Calculated properties

Task: estimate the r2SCAN result for tetragonal GdFe₅Si₃ (P4/mmm).
Answer: energy of formation -0.4 eV/atom

Task: estimate the r2SCANh result for orthorhombic CaNb₆O₁₆ (Amm2).
Answer: energy of formation -3.0 eV/atom